Simulation summary

## MgNiIn (Pnma), (010) surface, 8.6 Å film
r2SCAN results
mean distance to the nearest neighbour: 2.555 Å
distance between the film's outermost nuclei: 6.693 Å
shortest distance between two atoms: 2.513 Å

## HfPt8 (I4/mmm)
PBEsol results
bulk modulus: 271 GPa

## Ni2In3 (P-3m1), Nb substituting for Ni, 1 in 12
PBEsol results
density of states within about 0.4 eV of the Fermi level: 0.443 states/eV per atom

## Pb3Sn2SeTe4 (I4/mmm)
LDA results
energy of formation: -0.3 eV per atom

## Ti2Rh6B (Fm-3m), Nb dopant on a Ti site, 1 out of 8
r²SCAN+SOC results
density of states within about 0.4 eV of the Fermi level: 0.523 states/eV per atom

## (001)-oriented VPd2NiGe2 surface (P-4m2), 19.9 Å thin film
optB88-vdW results
remark: doubtful: it includes the strain energy of another functional's geometry
surface energy: 1.1 J/m²

## Fr2Ni3Te4 (Fmmm)
HSE06 results
remark: doubtful: it includes the strain energy of another functional's geometry
energy of formation: -0.7 eV per atom

## YTaN2O (Pnma)
r2SCAN results
energy of formation: -2.2 eV per atom

## Al5InGa2Sb4As4 (P1)
LDA results
remark: doubtful: it includes the strain energy of another functional's geometry
energy of mixing from Al5Ga3Sb4As4 and Al5In3Sb4As4 in the Cm structure: 4.708 meV/atom

## Sr3Ga3Si2SbO14 (P321), In dopant on a Ga site, 1 out of 6
SevenNet-0 (machine-learned potential) results
substitution energy: 1.1 eV

## Au6Ag5Sn, (010) film, about 9 Å thick ({11-20} on the underlying hexagonal axes)
r2SCAN results
work function: 4.4 eV

## Ba4CaAg (P4/mmm)
PBEsol results
elastic constant C33: 18.66 GPa
elastic constant C44: 9.74 GPa
Poisson's ratio (Hill average): 0.270
longitudinal speed of sound in a polycrystal: 2.376 km/s
transverse speed of sound in a polycrystal: 1.334 km/s
elastic Debye temperature: 123.1 K

## Pd2Pt2Ni4SiGe3 (Pm)
PBEsol results
volume: 13 Å³ per atom

## Sc5CuS8 (F-43m), neutral Cu-on-S antisite (next to 4 Sc), 28-atom cell
r2SCAN results
mean outward shift of the defect site's first shell of neighbours: 0.145 Å
largest shift of a host atom: 0.184 Å

## RaSb2O6 (P-31m)
HSEsol results
remark: doubtful
hole mass (harmonic mean over directions): 1.653 m_e

## RuAuZn2 (P4/mmm), neutral vacancy on the Zn sublattice, calculated in a cell of 32 atoms
r2SCAN results
density of states within about 0.4 eV of the Fermi level: 0.471 states/eV per atom

## Sc3Ir2Ni (P4/mmm), (101) surface, 6.0 Å film
PBEsol results
surface energy: 2.1 J/m²

## HfMn6Sn6 (P6/mmm)
PBEsol results
net moment: 1.0 μB per atom

## MgZn2HgSeTe3 (Pm)
MACE-MPA-0 (machine-learned potential) results
energy of formation: -0.6 eV per atom

## (100)-oriented SrNi2Sb2 surface (P4/nmm), 8.9 Å thin film
r2SCAN results
work function: 3.9 eV

## SrV3O8 (C2/m)
r²SCAN+rVV10 results
theoretical band gap: 0.0 eV

## (10-10)-oriented WRu5 surface (P-62m), 8.2 Å thin film
r2SCAN results
surface energy: 3.4 J/m²

## cubic double perovskite strontium aluminum tantalate, Pt dopant on an Al site, 1 out of 4
HSE06 results
remark: doubtful
net spin moment of the cell: 1 μB
largest spin moment on one atom: 0.692 μB

## RhNi3Si2 (Pmc2_1)
SevenNet-l3i5 (machine-learned potential) results
lowest optical phonon at the zone centre (negative if imaginary): 103.1 cm⁻¹

## (110)-oriented Co2Pt2Cu surface (Imm2), 6.4 Å thin film
PBEsol results
work function: 5.4 eV

## (100)-oriented Al5PSb4 surface (I-4), 4.7 Å thin film
PBEsol results
mean distance to the nearest neighbour: 2.526 Å
distance between the film's outermost nuclei: 3.624 Å
shortest distance between two atoms: 2.399 Å

## Fr3Cu3As2 (R-3m), C dopant on an As site, 1 out of 8
LDA results
net spin moment of the cell: 0.999 μB
largest spin moment on one atom: 0.157 μB

## Pd3Ag (P6_3/mmc)
r2SCAN results
density of states within about 0.2 eV of the Fermi level: 1.135 states/eV per atom

## TaMoN (P4/nmm)
r2SCAN results
energy of formation: -0.9 eV per atom

## Ti2WMoC3 (P1), Hf dopant on a Ti site (site 2 of 2), 1 out of 8
PBEsol results
substitution energy: 0.3 eV

## tetragonal strontium molybdate, Zn dopant on a Mo site, 1 out of 8
SOGGA results
net spin moment of the cell: 4 μB
largest spin moment on one atom: 0.690 μB

## CaY2In9 (P4/mmm), neutral O in an interstitial position, 24-atom cell, chemical potentials of the pure elements
HSE06 results
remark: doubtful: it includes the strain energy of another functional's geometry
defect formation energy: -2.3 eV